Computed values

ThCu2As2(0001) surface (#164) | r²SCAN | ionization energy 4.60 eV
Cu3O2(O2) (#14), (21-1)-oriented surface | r2SCAN+U+rVV10 | ionization energy 5.80 eV
CaCu2O4 (I41/a), (211) surface | r²SCAN | ionization energy 5.61 eV
TlScS2(0001) surface (#166) | r2SCAN+rVV10 | ionization energy 4.28 eV